When the reaction Al(CH3CH(CH2)CH3)(EtCp)* → Al(EtCp)* + CH3CH(CH2)CH3* on Al/Co-terminated CoAl(110) is calculated with harmonic transition-state theory on r2SCAN+rVV10//rev-vdW-DF2 (remark: the same calculation in rev-vdW-DF2 missed its lab check on barriers; the slab's lower magnetic state isn't used), the log₁₀(k_−1/s⁻¹), reverse step, per site with θ = 1 for each reacting adsorbate, T = 300 °C is 5.1.
We ran harmonic transition-state theory on RPBE//rev-vdW-DF2 on the dissociation of adsorbed SiF₃I into adsorbed SiF₃ and adsorbed I on the Ru/Si-terminated (110) surface of CsCl-type RuSi and found that its log₁₀(k_−1/s⁻¹), reverse step, per site with θ = 1 for each reacting adsorbate, T = 300 °C is -2.9 and its common logarithm of the reaction probability per molecule striking the surface from the gas at 300 °C is -10.1.
We ran harmonic transition-state theory on optB88-vdW//rev-vdW-DF2 on the reaction CH3OH* + F* → CH3O* + HF* on Ru(0001) (remark: the same calculation in rev-vdW-DF2 missed its lab check on barriers) and found that its log₁₀(k_−1/s⁻¹), reverse step, per site with θ = 1 for each reacting adsorbate, T = 300 °C is 11.7.
We ran harmonic transition-state theory on rev-vdW-DF2 on the dissociation of adsorbed Al(CH₃)Br into adsorbed AlBr and CH₃ on the Al-terminated Al₃Ta(110) surface (remark: this method missed its lab check on barriers; the surface itself rearranges; the saddle has no imaginary mode on a rigid slab) and found that its log₁₀(k_−1/s⁻¹), reverse step, per site with θ = 1 for each reacting adsorbate, T = 300 °C is 11.8.
When the surface reaction TiBr₂* + H* → TiBr* + HBr* on the Al-terminated Al₃Ti(110) surface is calculated with harmonic transition-state theory on r2SCAN+rVV10//rev-vdW-DF2 (remark: the same calculation in rev-vdW-DF2 missed its lab check on barriers; the program warned about an electronic state), the log₁₀(k_−1/s⁻¹), reverse step, per site with θ = 1 for each reacting adsorbate, T = 300 °C is 11.3.
We ran harmonic transition-state theory on RPBE//rev-vdW-DF2 on the reaction CH2* → CH* + H* on Ir(111) precovered with 5.8 I per nm² (1.03 nm² cell) (remark: the saddle is mainly another motion than the bond's breaking) and found that its log₁₀(k_−1/s⁻¹), reverse step, per site with θ = 1 for each reacting adsorbate, T = 300 °C is 6.0.
We ran harmonic transition-state theory on RPBE//rev-vdW-DF2 on dissociation of adsorbed Ni(NO) into Ni* and NO* on Ni(111) and found that its log₁₀(k_−1/s⁻¹), reverse step, per site with θ = 1 for each reacting adsorbate, T = 300 °C is 10.2.
We ran harmonic transition-state theory on r2SCAN+rVV10//rev-vdW-DF2 on the reaction of adsorbed NH₂ with adsorbed O to form adsorbed NH and adsorbed OH on the Si-terminated (112) surface of WSi₂ in the tetragonal structure (remark: the same calculation in rev-vdW-DF2 missed its lab check on barriers) and found that its log₁₀(k_−1/s⁻¹), reverse step, per site with θ = 1 for each reacting adsorbate, T = 300 °C is 3.5.
When the decomposition of surface-bound CHNH to surface-bound CH and NH on silicon-terminated tetragonal MoSi₂(112) is calculated with harmonic transition-state theory on RPBE//rev-vdW-DF2 (remark: the surface itself rearranges), the log₁₀(k_−1/s⁻¹), reverse step, per site with θ = 1 for each reacting adsorbate, T = 300 °C is -3.7.
When dissociation of adsorbed CH₃C(CH₃)N into CH₃C(CH₂)N* and H* on Si-terminated TaSi₂(101̄2) is calculated with harmonic transition-state theory on RPBE//rev-vdW-DF2 (remark: the surface itself rearranges), the log₁₀(k_−1/s⁻¹), reverse step, per site with θ = 1 for each reacting adsorbate, T = 300 °C is 5.3.
We ran harmonic transition-state theory on optB88-vdW//rev-vdW-DF2 on the reaction Mo((CH3)3CNH)((CH3)3CN)(NH2)* → Mo((CH3)3CNH2)((CH3)3CN)(NH)* on Mo/N-terminated β-Mo2N(001) (remark: the same calculation in rev-vdW-DF2 missed its lab check on barriers) and found that its log10 kr (s⁻¹) for the reverse reaction at 300 °C is 7.1.
When the elementary step Ti(CH₃)₂* + H* → Ti(CH₃)* + CH₄* on TiSi(210) with Si termination (b < c < a setting) is calculated with harmonic transition-state theory on rev-vdW-DF2 (remark: this method missed its lab check on barriers; the saddle is only one stage's, and another may be higher; DFT didn't follow the whole path), the log₁₀(k_−1/s⁻¹), reverse step, per site with θ = 1 for each reacting adsorbate, T = 300 °C is 10.0.
When the dissociation of adsorbed SiI₃OCH₃ into adsorbed CH₃O and SiI₃ on the Si-terminated NbSi₂(101̄2) surface is calculated with harmonic transition-state theory on RPBE//rev-vdW-DF2 (remark: the path may rise further; a lower path, on which other bonds change too, may exist; only an estimate, as no saddle converged; further bonds break past the saddle), the log₁₀(k_−1/s⁻¹), reverse step, per site with θ = 1 for each reacting adsorbate, T = 300 °C is -0.1 and the common logarithm of the reaction probability per molecule striking the surface from the gas at 300 °C is -13.6.
We ran harmonic transition-state theory on r2SCAN+rVV10//rev-vdW-DF2 on Zn(C₂H₅)₂F* + MoOF₃* → MoO(C₂H₅)F₃* + Zn(C₂H₅)F* on Mo(110) (remark: the same calculation in rev-vdW-DF2 missed its lab check on barriers; the barrier may be far too high, as the path may not begin at the reactant's lowest pose; only an estimate, as no saddle converged) and found that its log₁₀(k_−1/s⁻¹), reverse step, per site with θ = 1 for each reacting adsorbate, T = 300 °C is 3.0.
When the step in which adsorbed CH₃OH and adsorbed F react to give adsorbed CH₃O and adsorbed HF on W(110) is calculated with harmonic transition-state theory on RPBE//rev-vdW-DF2, the log₁₀(k_−1/s⁻¹), reverse step, per site with θ = 1 for each reacting adsorbate, T = 300 °C is 10.0.
When the surface reaction of acac ligands with adsorbed NH₃ to adsorbed Hacac and NH₂ on Cu(111) (Hacac: acetylacetone (enol), acac: acetylacetonate) is calculated with harmonic transition-state theory on r2SCAN+rVV10//rev-vdW-DF2 (remark: the same calculation in rev-vdW-DF2 missed its lab check on barriers), the log₁₀(k_−1/s⁻¹), reverse step, per site with θ = 1 for each reacting adsorbate, T = 300 °C is 10.3.
We ran harmonic transition-state theory on rev-vdW-DF2 on the reaction of adsorbed Al(C₂H₅)₃ with adsorbed TiI₄ to give adsorbed Al(C₂H₅)₃I and adsorbed TiI₃ on Al-terminated γ-TiAl(110) (remark: this method missed its lab check on barriers; only an estimate, as no saddle converged) and found that its log₁₀(k_−1/s⁻¹), reverse step, per site with θ = 1 for each reacting adsorbate, T = 300 °C is 1.1.
When the reaction CHCHC* → C2H2* + C* on Si-terminated C54-TiSi2(111) is calculated with harmonic transition-state theory on rev-vdW-DF2 (remark: this method missed its lab check on barriers; the surface itself rearranges; the saddle has no imaginary mode on a rigid slab), the log₁₀(k_−1/s⁻¹), reverse step, per site with θ = 1 for each reacting adsorbate, T = 300 °C is 2.5.
We ran harmonic transition-state theory on RPBE//rev-vdW-DF2 on the reaction Si3H8* → SiH3SiHSiH3* + H* on Ni/Si-terminated NiSi(010) (axes b < a < c) (remark: the surface itself rearranges; a bond is so stretched that an adsorbate may be little more than its pieces; further bonds break past the saddle) and found that its log₁₀(k_−1/s⁻¹), reverse step, per site with θ = 1 for each reacting adsorbate, T = 300 °C is 6.9.
When the reaction Al(C2H5)(Cp)* → Al(C2H5)* + (Cp)* on Al-terminated θ-CuAl2(001) is calculated with harmonic transition-state theory on rev-vdW-DF2 (remark: this method missed its lab check on barriers; the saddle has no imaginary mode on a rigid slab), the log₁₀(k_−1/s⁻¹), reverse step, per site with θ = 1 for each reacting adsorbate, T = 300 °C is 8.9.
When the reaction Ti(NH3)Br2* → Ti(NH3)Br* + Br* on N/Ti-terminated TiN(100) is calculated with harmonic transition-state theory on rev-vdW-DF2 (remark: this method missed its lab check on barriers; a lower minimum than the products' lies just after the saddle), the log₁₀(k_−1/s⁻¹), reverse step, per site with θ = 1 for each reacting adsorbate, T = 300 °C is 13.1.
We ran harmonic transition-state theory on RPBE//rev-vdW-DF2 on the reaction CH* → C* + H* on Al/Sc-terminated Al3Sc(111) (remark: an adsorbed atom has sunk below the surface) and found that its log₁₀(k_−1/s⁻¹), reverse step, per site with θ = 1 for each reacting adsorbate, T = 300 °C is -1.4.
When the dissociation of adsorbed SiH₃SiH₂ into adsorbed SiH₃ and SiH₂ on the Si-terminated CoSi₂(111) surface is calculated with harmonic transition-state theory on RPBE//rev-vdW-DF2 (remark: no saddle was found on the path), the log₁₀(k_−1/s⁻¹), reverse step, per site with θ = 1 for each reacting adsorbate, T = 300 °C is 8.7.
When the reaction HCl* + O* → OH* + Cl* on Sc/Si-terminated ScSi(010) (axes c < a < b) is calculated with harmonic transition-state theory on RPBE//rev-vdW-DF2 (remark: the program warned about an electronic state; only an estimate, as no saddle converged; a reactant or product has no intact minimum), the log₁₀(k_−1/s⁻¹), reverse step, per site with θ = 1 for each reacting adsorbate, T = 300 °C is -7.2.